First-principles data

DFT-PBEsol gives hexagonal PtRhTi2Ge2 (space group P-6m2, No. 187) an E_f of -0.8 eV atom⁻¹.

r²SCAN+SOC gives trigonal TaVCSe2 (space group P3m1, No. 156) (remark: doubtful: it includes the strain energy of another functional's geometry) an E_f of -0.8 eV atom⁻¹.

SevenNet-0 (machine-learned potential) gives orthorhombic SnSrO3 (space group Cmcm, No. 63) an E_f of -2.2 eV atom⁻¹.

HSE06+D3(BJ) predicts that orthorhombic InAsS3 (space group Cmc21, No. 36) has an E_f of -0.5 eV atom⁻¹.

LAK predicts that triclinic BiHgRbBrCl5 (space group P1, No. 1) (remark: doubtful: it includes the strain energy of another functional's geometry) has an E_f of -1.3 eV atom⁻¹.

rev-vdW-DF2 predicts that tetragonal TaCs2SBr5 (space group I4mm, No. 107) has an E_f of -1.7 eV atom⁻¹.

rVV10 gives monoclinic IBr (space group P21/c, No. 14) an E_f of -0.5 eV atom⁻¹. Experiment gives IBr (Cmc21) a formation enthalpy of -2.5 kcal/mol (from solid iodine and liquid bromine, calorimetry).

DFT-PBEsol predicts that orthorhombic Al2InBAs4 (space group Amm2, No. 38) has an E_f of -0.1 eV atom⁻¹.

DFT (r2SCAN) predicts that orthorhombic Bi2ZnCaBa (space group Cmc21, No. 36) has an E_f of -0.9 eV atom⁻¹.

RPA@r²SCAN predicts that tetragonal PtRu2 (space group I4/mmm, No. 139) has an E_f of 0.0 eV atom⁻¹.

DFT (r2SCAN) gives monoclinic Fe2PbI6 (space group C2/m, No. 12) (remark: doubtful: it includes the strain energy of another functional's geometry) an E_f of -0.6 eV atom⁻¹. In the lab, Fe2PbI6 (phase not stated) shows a formation enthalpy of -425.1 kJ/mol.

RPA@r²SCAN gives D022 Al3Ta an E_f of -0.4 eV atom⁻¹. Measurements on Al3Ta (I4/mmm) find a formation enthalpy of -95.3 kJ/mol (298 K, Knudsen effusion mass spectrometry).